Simulation summary

## interstitial H near the interface of Al2O3 on cation-terminated In0.5Ga0.5As(001), 0.1 Å into the amorphous Al2O3 from interface 1, the upper cation-terminated (001) face of In0.5Ga0.5As against Al2O3, bonded to 1 O at charge +1, bonded to 1 O at charge -1
hybrid DFT (HSE06) results
remark: one site in one model; one charge is only metastable; the H stays a proton, with its electrons on the stack's own atoms; this method missed its lab check
optical (vertical) defect level for charge 0 → -1, referenced to the valence band edge of In0.5Ga0.5As: 1.19 eV
Franck-Condon relaxation energy in charge state -1 after the vertical transition from 0: 0.37 eV
optical (vertical) defect level for charge -1 → 0, referenced to the valence band edge of In0.5Ga0.5As: 0.39 eV
Franck-Condon relaxation energy in charge state 0 after the vertical transition from -1: 0.43 eV
mass-weighted distortion ΔQ (0/-1): 6.1 amu^½ Å